First-principles data

Compound; Space group; Theory; Real permittivity ε′ at 633 nm; Im(ε) at 633 nm
orthorhombic Ag2Au4Zn; Cmmm; r²SCAN; -18; 4.9
tetragonal CaGa3Zn; I4mm; r²SCAN; -4.0; 33
MgSc3Zr2N6; C2/m; r²SCAN; 4.3; 0.42
trigonal LaMg2Sb2; P-3m1; r²SCAN+rVV10; 11; 4.6
Y2Cu5Ga5; Pmmm; r²SCAN; -4.4; 22
Ag2ZnAl; Imm2; r²SCAN; -12; 26
tetragonal Rh2ScSi2; I4/mmm; r²SCAN; -1.8; 20
tetragonal Cu4ScZn8; I4/mmm; r²SCAN; -14; 13
hexagonal Ag2BaGa; P6_3/mmc; r²SCAN; -6.0; 11
tetragonal Ca2IrRh3Si4; P-4m2; r²SCAN; -6.3; 14
monoclinic Ag7Ga2In2; C2/m; r²SCAN; -23; 22
rhombohedral Co3Ni2; R-3m; r²SCAN; -12; 22